With HSE06, we obtain for ordered Si0.125Ge0.875 [No. 115] (under 3 GPa) a calculated direct gap Eg,dir of 1.030 eV.
With HSE12s, we obtain for alpha-zinc pyrovanadate (lattice fixed to that of Ni2V2O7) a calculated direct gap Eg,dir of 4.452 eV.